Compound  Symmetry  Case  Method  Remark  Result
cubic boron arsenide  F-43m  Hᵢ center, charge state -1, free-carrier scattering neglected, defect concentration 1 × 10²⁰ cm⁻³  HSE06 (partly with r2SCAN force constants) + T-matrix and Boltzmann transport  the same calculation in r2SCAN missed its lab check on dopants that give free carriers; from a small supercell, whose images affect the defect strongly  mean phonon-defect scattering rate from the force-constant change alone (1.5 THz) 0.17 ns⁻¹; mean phonon-defect scattering rate from the force-constant change alone (2 THz) 0.60 ns⁻¹; mean phonon-defect scattering rate from the force-constant change alone (3 THz) 4.9 ns⁻¹; mean phonon-defect scattering rate from the force-constant change alone (4 THz) 33 ns⁻¹; mean phonon-defect scattering rate from the force-constant change alone (6 THz) 41 ns⁻¹; mean phonon-defect scattering rate from the force-constant change alone (8 THz) 32 ns⁻¹
wurtzite ZnO  P63mc  Zr on Zn's site, charge +2, no free-carrier scattering, 1e20 defects/cm³  r2SCAN + T-matrix and Boltzmann transport  this method missed its lab check on dopants that give free carriers; the defect's scattering is probably a little low; the change in the bonds probably reaches beyond the atoms calculated; the longest shear waves are probably too slow  mean phonon-defect scattering rate from the force-constant change alone (0.5 THz) 1.4 ns⁻¹; mean phonon-defect scattering rate from the force-constant change alone (1 THz) 20 ns⁻¹